DFT results

| Formula | Space group | Theory | Remark | Result |
|---|---|---|---|---|
| C$_{2}$H$_{12}$Al$_{2}$N$_{2}$ | #14 | r²SCAN+D3(BJ) | - | electron effective mass m* 1.00 mₑ |
| CsFeSb | #129 | mBEEF | - | cell volume per atom 41 Å³ per atom |
| MnCoSn | I4mm | AM05 | - | DOS near E$_{F}$ (about ±0.2 eV) 1.064 states/eV per atom; average band velocity magnitude at E$_{F}$ 2.592 10⁵ m/s; degree of spin polarisation around E$_{F}$ -51.75 %; maximum local spin moment 3.054 μ_B |
| Hf$_{2}$WSi$_{2}$Ge | #65 | PBEsol | doubtful: it relaxed to a cell whose proportions differ from the given one's by over 8%; without LO-TO splitting | highest phonon wavenumber at q = 0 (without LO–TO splitting) 346 cm-1 |